DFT results

Task: estimate the r²SCAN result for rhombohedral Sm₆WO₁₂ in R3̄, #148 (remark: 4f moments left out).
Answer: net moment 0.0 μB/atom